Calculated properties

Q: What does r2SCAN+D3(BJ) give for a sheet of ZnPS3 (space group R-3) (2 layers)?
A: The electron affinity is 3.68 eV.

Task: estimate the hybrid DFT (HSE06) result for the (100) surface of VO2 (space group P-1) (9.2 Å film).
Answer: electron affinity 6.15 eV

Q: What does DFT (r2SCAN) give for a two-dimensional (2D) nanosheet of monoclinic TiMn2S6 (space group C2/m) (1 ML)?
A: The electron affinity is 5.59 eV.

Q: What does DFT (r2SCAN) give for a two-dimensional (2D) nanosheet of monoclinic Ga3TeSeS (space group Cm) (2-layer) (remark: doubtful)?
A: The electron affinity is 3.58 eV.